Simulation summary

* InGaN2 (space group Pmc21): DFT-r2SCAN formation energy -0.34 eV per atom
* Ba2Pt3Ga (space group Pmm2): DFT-r2SCAN formation energy -0.84 eV per atom
* LaNiCuZn (space group R3m): DFT-HSE06 formation energy -0.30 eV per atom
* Hf2MoN (space group Immm): DFT-HSE06 formation energy -0.63 eV per atom